Simulation summary

[r2SCAN meta-GGA] tetragonal WSi2 [I4/mmm]: ρ_calc = 9.90 g/cc, cohesive energy Ec = 6.08 eV/atom, DOS at the Fermi level = 0.064 per eV per atom; vs experimental value: density 9870 kg/m³ (C11b)
[r2SCAN+U] NiCu2TeO5 [C2/m, No. 12]: ρ_calc = 5.69 g/cc
[r2SCAN meta-GGA] Sn4Sc3B [P222_1, No. 17]: ρ_calc = 6.11 g/cc, formation energy with respect to competing phases = 62 meV/atom, cohesive energy Ec = 4.46 eV/atom, DOS at the Fermi level = 0.48 per eV per atom
[r2SCAN+rVV10] PtSb2 [Pnnm], no spin: ρ_calc = 10.31 g/cc, cohesive energy Ec = 4.42 eV/atom, DOS at the Fermi level = 0.169 per eV per atom; vs experimental value: PtSb2 (Pa-3): density 10.964 g/cm³ (300 K)
[r2SCAN meta-GGA] In8C [Pmma]: ρ_calc = 6.96 g/cc, cohesive energy Ec = 2.96 eV/atom, DOS at the Fermi level = 0.39 per eV per atom
[r2SCAN+U] Fe3AsO6 [R-3]: ρ_calc = 3.94 g/cc
[r2SCAN+rVV10] Zn2CO3S [P2, No. 3]: ρ_calc = 4.29 g/cc, formation energy with respect to competing phases = 46 meV/atom, cohesive energy Ec = 4.63 eV/atom
[r2SCAN meta-GGA] SrIr2O5 [P-1]: ρ_calc = 8.08 g/cc, formation energy with respect to competing phases = 72 meV/atom, cohesive energy Ec = 5.22 eV/atom
[r2SCAN meta-GGA] Al10Ga4O17 [R-3m, No. 166]: ρ_calc = 4.23 g/cc, cohesive energy Ec = 5.80 eV/atom, DOS at the Fermi level = 0.054 per eV per atom
[r2SCAN meta-GGA] MnCo3Al3 [R-3m]: ρ_calc = 5.73 g/cc, formation energy with respect to competing phases = 195 meV/atom, cohesive energy Ec = 4.31 eV/atom, DOS at the Fermi level = 0.41 per eV per atom
[r2SCAN+rVV10] InCo2AgTe6 [P1, No. 1]: ρ_calc = 6.93 g/cc, formation energy with respect to competing phases = 65 meV/atom, cohesive energy Ec = 3.26 eV/atom, DOS at the Fermi level = 0.19 per eV per atom
[r2SCAN meta-GGA] TiSr3O5 [P4/mmm, No. 123], nonmagnetic calculation: ρ_calc = 4.94 g/cc, cohesive energy Ec = 5.94 eV/atom
[r2SCAN+U] copper peroxide [C2/c, No. 15]: ρ_calc = 5.22 g/cc, formation energy with respect to competing phases = 189 meV/atom
[r2SCAN meta-GGA] BeP2S6 [I-42d, No. 122]: ρ_calc = 2.31 g/cc, formation energy with respect to competing phases = 11 meV/atom, cohesive energy Ec = 3.58 eV/atom
[r2SCAN meta-GGA] HgTiNa [P2_1/m, No. 11]: ρ_calc = 6.72 g/cc, formation energy with respect to competing phases = 61 meV/atom, cohesive energy Ec = 2.20 eV/atom, DOS at the Fermi level = 0.63 per eV per atom
[r2SCAN meta-GGA] SnBa2GeO6 [Fm-3m, No. 225]: ρ_calc = 7.20 g/cc, formation energy with respect to competing phases = 84 meV/atom, cohesive energy Ec = 5.22 eV/atom
[r2SCAN meta-GGA] LaHf4Mo2 [Pm]: ρ_calc = 10.83 g/cc, formation energy with respect to competing phases = 72 meV/atom, cohesive energy Ec = 5.81 eV/atom, DOS at the Fermi level = 0.67 per eV per atom
[r2SCAN meta-GGA] triiron nitride [P4mm, No. 99]: ρ_calc = 5.57 g/cc, formation energy with respect to competing phases = 413 meV/atom, cohesive energy Ec = 4.38 eV/atom, DOS at the Fermi level = 0.20 per eV per atom; vs experimental value: Fe3N (P6322): density 7.36 g/cm³
[r2SCAN meta-GGA] Cs7LiSn8 [Pa-3]: ρ_calc = 4.10 g/cc, formation energy with respect to competing phases = -4 meV/atom, cohesive energy Ec = 2.43 eV/atom
[r2SCAN meta-GGA] BaGa2MoS6 [P21]: ρ_calc = 3.69 g/cc, formation energy with respect to competing phases = 50 meV/atom, cohesive energy Ec = 4.33 eV/atom
[r2SCAN meta-GGA] BaSrCu2S3 [P21/m]: ρ_calc = 4.78 g/cc, formation energy with respect to competing phases = 72 meV/atom, cohesive energy Ec = 4.37 eV/atom
[r2SCAN meta-GGA] C16 NiZr2 [I4/mcm, No. 140]: ρ_calc = 7.29 g/cc, cohesive energy Ec = 5.65 eV/atom, DOS at the Fermi level = 0.945 per eV per atom; vs experimental value: density 7.234 g/cm³ (single crystal, 293 K)
[r2SCAN meta-GGA] CsPt2In [C2/c]: ρ_calc = 10.29 g/cc, formation energy with respect to competing phases = 304 meV/atom, cohesive energy Ec = 3.72 eV/atom, DOS at the Fermi level = 0.34 per eV per atom
[r2SCAN meta-GGA] barium telluride [Cmcm, No. 63]: ρ_calc = 5.35 g/cc, formation energy with respect to competing phases = 118 meV/atom, cohesive energy Ec = 4.16 eV/atom; vs experimental value: BaTe (Fm-3m): cohesive energy 707 kJ/mol (heats of formation); BaTe (phase not stated): density 5.13 g/cm³ (cubic)